First-principles data

r²SCAN+rVV10 gives the reaction Nb-O + CH3OH → Nb-OCH3 + H-O of one molecule with one Nb-O bond in amorphous Nb2O5 (at one 3.39 Å bond picked for a low transition state, with the attacked Nb bonded to 5 O, and the leaving O to 2 Nb at angles of 113° and 134° to the bond, at the transition state) (remark: a learned potential made the glass; other bonds change too; the attacked bond doesn't fully break) a Nb–O distance (attacked atom to leaving atom) of 3.37 Å, a distance between the attacked Nb and the O of the molecule of 2.06 Å, a distance d(O–H) between the molecule's O and the H being transferred of 1.30 Å and a distance between the leaving-group oxygen and the transferring hydrogen of 1.12 Å.